We ran hybrid DFT (HSE06) on Si dangling bond with two Si and one O back bonds near the interface of Si(001) with a HfO₂/SiO₂ stack (0.5 Å into the Si from interface 4, the lower (001) face of Si against SiO2, total charge 0, reaction: Si-H + HCl → Si-Cl + H2) (remark: one path at one site in one model; not checked against measurements) and found that its energy of the initial state relative to the neutral passivated site alone and HCl in the gas is -0.16 eV, its energy of the transition state relative to the neutral passivated site alone and HCl in the gas is 0.97 eV, its energy of the final state relative to the neutral passivated site alone and HCl in the gas is -0.43 eV and its reaction energy from separated reactants to separated products is -0.69 eV.